Computed values

binary-encounter-Bethe (BEB) theory on Hartree-Fock orbitals with an ωB97M-V threshold gives gaseous PtOF2 (name: difluorooxoplatinum) (remark: not checked against measurements; Hartree-Fock's electronic state may differ from DFT's) a peak value of the total electron ionisation cross-section Q_ion of 7.54 Å² and an electron energy at the peak of the ionisation cross section of 110 eV.

transition-state theory on r2SCAN+rVV10 with PBEsol's prefactor gives a single Cu adatom on Ru(0001) with 0.25 ML Bi substituted into the top layer (remark: not checked against measurements; the slab's magnetism may be an artefact; the clean slab's structure differs between functionals; the added element's arrangement is assumed; the prefactor is assumed, and may be tenfold off) a rate constant k_ex(25 °C) per path for exchange with a surface atom of 5.8 s⁻¹, a rate constant k_ex(100 °C) per path for exchange with a surface atom of 1400 s⁻¹, a rate constant k_ex(250 °C) per path for exchange with a surface atom of 740000 s⁻¹ and a rate constant k_ex(400 °C) per path for exchange with a surface atom of 2.4e+07 s⁻¹.

ωB97X-D3(BJ) gives gaseous BCl2(acac)⁻ (doublet, anion of: (acetylacetonato)dichloroborane) an O–B–O angle of 114 deg.

a collision-limit estimate on r2SCAN-D4//PBE0-D3(BJ) gives the gas-phase reaction W(NtBu)2(OH)2 → W(NtBu)2(OH) + OH (remark: not checked against measurements) a maximum possible log10 k∞ at 200 °C, k∞ in s⁻¹ of -32.5, a maximum possible log10 k∞ at 300 °C, k∞ in s⁻¹ of -23.6 and a maximum possible log10 k∞ at 400 °C, k∞ in s⁻¹ of -17.3.

PBEsol + Boltzmann transport with a constant mean free path predicts that HgCa2 (Pnma) (r2SCAN-relaxed structure, b < a < c) (remark: not checked against measurements) has a transverse orbital magnetoresistance Δρ/ρ at Bλ = 100 T nm (averaged over three axes) of 3.3 %, a transverse orbital magnetoresistance Δρ/ρ at Bλ = 1000 T nm (averaged over three axes) of 57 %, an orbital contribution to the longitudinal magnetoresistance at Bλ = 100 T nm, averaged over x, y and z of 2.0 % and an orbital contribution to the longitudinal magnetoresistance at Bλ = 1000 T nm, averaged over x, y and z of 30 %.

r2SCAN+rVV10 gives Mg/Hf co-doped zinc-blende GaN (25% Mg and 25% Hf, as fractions of cation sites) (0 GPa, Ga24Mg12Hf12N48 quasirandom supercell, single configuration) an effective coordination number (ECN) of N of 3.9 and an average length of bonds to N of 2.008 Å.

PBE0-D3(BJ)//ωB97X-D3(BJ) gives the gas-phase electron–ScF2 collision process yielding the ScF⁺ fragment ion, a neutral F atom and 2 free electrons (remark: not checked against measurements) a thermochemical threshold E_th(0 K) of 12.86 eV.

LAK predicts that InZr3 (Pm-3m) (structure optimized with r2SCAN) has a ρλ at constant λ of 14.9 ×10⁻¹⁶ Ω m².

transition-state theory on rev-vdW-DF2//r2SCAN+rVV10 predicts that tricarbonyl(trimethylenemethane)ruthenium adsorbed on a full inhibitor layer of acetic acid (bound by AcOH + NH2* → C2H3O2* + NH3; 4.3 per nm²) on a-Si3N4 slab terminated by NH2 (4.3 nm⁻²) and NH (4.3 nm⁻²) (lateral cell area 1.16 nm², under 10 Pa of gas) (remark: not checked against measurements; one patch of a glass that a learned potential made; the slab has a lower form; with estimated vibrations) has a log10(equilibrium coverage) of the molecularly adsorbed species at 250 °C, as a fraction of sites and with reactions neglected of -9.1.

PBEsol ΔSCF on r2SCAN+rVV10 geometries gives an O atom (bonded to H and O; accepting an H bond from O, donating an H bond to O) of intact adsorbed H2O2 on amorphous HfO2 with 6.7 OH per nm² (coverage 0.84 per nm²) (remark: not checked against measurements; one small patch, and a learned potential made the glass; less sure, as electrons probably drifted into a level that the hole pulls down) an O 1s BE shift (ref. O bound to H and O in H2O2 gas) of -3.11 eV.

HSE06 hybrid DFT gives a gallium-on-nitrogen antisite in alpha-GaN (charge -1, spin 1/2, about Cs symmetry, nucleus: N with 4 Ga at 1.91 to 1.98 Å, 3.27 Å from the atom with the most spin) a p-orbital spin population in the atom's PAW sphere of 0.018 electrons.

transition-state theory on HSE06-D3(BJ)//r2SCAN+rVV10 (no better than guessing on published processes) predicts that the initial uptake of tetrakis(dimethylamido)molybdenum with no inhibitor on amorphous Si3N4 with 4.3 NH2/nm² and 4.3 NH/nm² vs amorphous SiO2 with 4.1 OH/nm² (P_prec = 10 Pa) (remark: r2SCAN+rVV10 missed its lab check on sticking probabilities; first steps on ideal surfaces, not a film's selectivity; one patch of a glass that a learned potential made; the reference surface relaxed to a lower form; the slab has a lower form; this approach missed its lab check on selectivity; uptake on SiO2 may be too high) has a decadic logarithm of the uptake rate ratio r(Si3N4)/r(SiO2) at 150 °C of -4.6, a decadic logarithm of the uptake rate ratio r(Si3N4)/r(SiO2) at 250 °C of -5.0 and a decadic logarithm of the uptake rate ratio r(Si3N4)/r(SiO2) at 350 °C of -5.3.

r2SCAN on HSE06 geometries gives a defect pair of aluminum incorporated on the zirconium sublattice and an oxygen-site vacancy in ZrHfO4 (Pc) (polar orthorhombic phase, Hf and Zr in alternate (001) planes, charge +2, spin 1/2, on the O site with 2 Hf and 2 Zr at a mean 2.19 Å, about C1 symmetry, nucleus: O with 2 Zr at 2.04 to 2.29 Å and 1 Hf at 2.07 Å, 2.61 Å from the atom with the most spin) (remark: in a test radical the isotropic part was over 25% off the all-electron value) an isotropic hyperfine parameter a for ¹⁷O of -19.7 MHz and an A_dip(¹⁷O) (A∥ = A_iso + 2A_dip) of -13.5 MHz.

r2SCAN meta-GGA gives an In atom (bonded to 6 O; 2.72 Å from the defect) at interstitial H (charge -1; as a hydroxyl; nearest metals In at 2.6 Å, In at 2.7 Å, In at 3.0 Å, In at 3.2 Å and In at 3.2 Å) in amorphous form of In2O3 (remark: such values missed their lab check, which had only other elements; a learned potential made the glass; it may ionize in a larger cell; metals trap two of the electrons, and in HSE06 such forms are almost never as stable as charge +1; includes a lasting rearrangement of the glass) a ¹¹⁵In quadrupolar coupling constant C_Q of 261 MHz and a quadrupole asymmetry parameter η of 0.87.

LAK on r2SCAN geometries predicts that an O atom (bonded to 1 In and 2 Ga; 2.79 Å from the defect) at an O vacancy holding two H (charge 0; as two H on metals; the missing O was bonded to 1 In and 3 Ga; nearest metals Ga at 2.1 Å, Ga at 2.1 Å, In at 2.3 Å, Ga at 2.8 Å and In at 3.5 Å) in amorphous In-Ga mixed oxide with a molar In-to-Ga ratio of 1:5 (remark: such values missed their lab check; a learned potential made the glass) has a ¹⁷O quadrupole coupling constant (C_Q) of 5.24 MHz.

r2SCAN-D4//PBE0-D3(BJ) predicts that the gas-phase reaction GaCl2(iPr-amd) → GaCl2 + iPr-amd (iPr-amd: N,N'-diisopropylacetamidinato) (remark: not checked against measurements) has a bond dissociation enthalpy (BDE) at 298 K of 391.3 kJ/mol.